First-principles data

1. the aqueous half-reaction [WOCl(OH)2(H2O)2] + e⁻ ⇌ [WCl(OH)4(H2O)]⁻: PBE0-D3(BJ)/SMD//B3LYP-D4 with no outer waters and a literature proton hydration energy (remark: the same calculation in ωB97M-V/SMD missed its lab check; the method's mean absolute error on like measurements is 0.38 V) standard reduction potential vs SHE -1.12 V